Within r2SCAN meta-GGA, Sc4Rh2CuAg [R-3m] is found to have a single-crystal elastic constant C11 of 171 GPa, a single-crystal elastic constant C12 of 95.0 GPa, a single-crystal elastic constant C13 of 91.0 GPa, a single-crystal elastic constant C33 of 171 GPa, a single-crystal elastic constant C44 of 35.7 GPa and a single-crystal elastic constant C14 of -3.9 GPa.
Within r2SCAN+rVV10, Ca4P2Te [I-42d] is found to have a single-crystal elastic constant C11 of 98.7 GPa, a single-crystal elastic constant C12 of 27.0 GPa, a single-crystal elastic constant C13 of 19.1 GPa, a single-crystal elastic constant C33 of 107 GPa, a single-crystal elastic constant C44 of 25.1 GPa and a single-crystal elastic constant C66 of 22.7 GPa.
Within r2SCAN+U, K2Co(SeO3)2 [C2/m] is found to have a single-crystal elastic constant C11 of 135 GPa, a single-crystal elastic constant C12 of 50.1 GPa, a single-crystal elastic constant C13 of 24.7 GPa, a single-crystal elastic constant C22 of 143 GPa, a single-crystal elastic constant C23 of 24.6 GPa and a single-crystal elastic constant C33 of 88.7 GPa.
Pd2Ag3Au6 [C2/m] was studied in r2SCAN meta-GGA, where its single-crystal elastic constant C46 equals 9.1 GPa.